Calculated properties

Within PBEsol+D3(BJ), Sb at the C position (Sb_{C}) in alpha-cristobalite-like CO2 (x_Sb = 25%) is found to have a calculated widest gap near the Fermi level of 2.958 eV and a calculated gap between filled and empty levels of 0.000 eV.